Calculated properties

* amorphous InGaZnO<sub>4</sub> (a-InGaZnO<sub>4</sub>), O atom (bonded to 2 In and 1 Ga; 3.85 Å from the defect) at an O vacancy (charge 0; the missing O was bonded to 2 In, 1 Ga and 1 Zn; nearest metals In at 1.8 Å, Zn at 1.9 Å, Ga at 2.2 Å, In at 2.7 Å and Zn at 3.2 Å): r2SCAN (remark: not checked against measurements; a learned potential made the glass; with the core hole its sign may differ) initial-state contribution to the O 1s binding energy shift from the average over O atoms in the defect-free film -0.07 eV, ΔE<sub>B</sub>(O 1s, initial state) with respect to the same site in the defect-free cell -0.19 eV